Computed values

r2SCAN gives a (100)-oriented CdHgSe2 surface (Pmn21) (11.0 Å thin film) an IP of 5.79 eV.

PET-OMAD-S (machine-learned potential) gives a (0001)-oriented Zr3C2 surface (R-3c) (8.0 Å thin film) a surface energy per unit area of 0.67 J m-2.

PBE gives a (100)-oriented PtNiSi2 surface (Pmn21) (7.0 Å thin film) a mean nearest-neighbour (NN) spacing of 2.321 Å, a separation of the film's two opposite outermost atomic planes of 5.221 Å and a shortest interatomic distance d_min of 2.244 Å.

PBEsol gives a gold substitutional on ruthenium in RuAl2 (I4/mmm) (substitution level 1/9) (remark: doubtful: it includes the strain energy of another functional's geometry) an energy of substitution of 1.76 eV.

PBE predicts that the (010) surface of TiSe (Pnma) (3.4 Å film) (remark: doubtful: it includes the strain energy of another functional's geometry) has a surface energy per unit area of 0.56 J m-2.

RPBE gives a neutral Ta vacancy in TaNb3C4 (P-6m2) (32-atom cell) (remark: doubtful: the average over energy may be far from the value at the Fermi level itself, and can even change the other way) a density of states within about 0.4 eV of the Fermi energy of 0.343 states/eV per atom.

PBEsol gives an arsenic substitutional on carbon (site 6 of 8) in TiSiC2 (P3m1) (substitution level 1/24) a lattice constant a of 3.208 Å, a c-axis length of 21.37 Å, a mean dopant-site bond length (CN = 4) of 2.344 Å and a per-atom volume change ΔV/V0 of 2.896 %.

vdW-DF-cx gives neutral interstitial oxygen in rutile NiF2 (F-rich environment, 24 atoms per supercell) (remark: doubtful: it includes the strain energy of another functional's geometry) an energy of formation of 2.32 eV.

PET-OMAD-S (machine-learned potential) gives In3Al2P3As2 (Cm) an incompressibility of 66 GPa.

PBEsol gives a (10-10)-oriented MnBi surface (P63/mmc) (7.3 Å thin film) a mean nearest-neighbour (NN) spacing of 2.742 Å, a separation of the film's two opposite outermost atomic planes of 6.118 Å and a shortest interatomic distance d_min of 2.689 Å.

PBEsol predicts that neutral interstitial carbon in TiNbGe4 (Amm2) (30-atom simulation cell, with respect to the elemental phases) (remark: doubtful: it includes the strain energy of another functional's geometry) has an energy of formation of 2.51 eV.

PBE+D3 predicts that MgZnCl4 (C2/m) has a volume of 22.0 Å3/atom.

PBEsol gives neutral interstitial lithium in HfZrSe2Te2 (P3m1) (simulation box of 24 atoms) a density of states within about 0.4 eV of the Fermi energy of 0.268 states/eV per atom.

PBE predicts that the (100) surface of C54 TiSi2 (Fddd) (3.6 Å film) has a mean nearest-neighbour (NN) spacing of 2.465 Å, a separation of the film's two opposite outermost atomic planes of 2.208 Å and a shortest interatomic distance d_min of 2.450 Å.

PBEsol predicts that a bromine substitutional on chlorine (site 2 of 2) in Mg4AsCl5 (P31m) (substitution level 1/15) has an energy of substitution of 0.47 eV.

PBE predicts that a neutral As vacancy in zinc-blende AlAs (F-43m) (54-atom cell) has a mean outward displacement of first-shell atoms from the defect site of -0.196 Å and a displacement d_max of the most displaced host atom of 0.196 Å.